- shorted capacitor of wurtzite Al0.67Sc0.33N (0001) on Ti-ended TiN(111) and under Al(111), 8 cation planes thick, ordered alloy with zigzag chains of the rarer cation, rock-salt TiN and fcc Al strained to fit the film, abrupt single-domain model, polarized toward the top interface, at the interface that the polarization points away from: r2SCAN+rVV10 (remark: not checked against measurements; the bottom electrode is strained by up to 5.6%) areal density of contacts from the film's Sc to the electrode's Ti 14.5 per nm², shortest length of contacts from the film's Sc to the electrode's Ti 2.69 Å, mean length of contacts from the film's Sc to the electrode's Ti 3.18 Å
- a shorted capacitor of wurtzite Al0.67Sc0.33N (0001) between Ti-ended TiN(111) electrodes, 10 cation planes thick, ordered alloy with zigzag chains of the rarer cation, rock-salt TiN strained to fit the film, abrupt single-domain model, at the interface that the polarization points toward: r2SCAN+rVV10 (remark: not checked against measurements; the electrode is strained by up to 5.6%) areal density of contacts from the film's Sc to the electrode's Ti 25.3 per nm², shortest length of contacts from the film's Sc to the electrode's Ti 2.78 Å, mean length of contacts from the film's Sc to the electrode's Ti 3.68 Å, areal density of contacts from the film's Al to the electrode's Ti 21.7 per nm², shortest length of contacts from the film's Al to the electrode's Ti 3.00 Å, mean length of contacts from the film's Al to the electrode's Ti 3.02 Å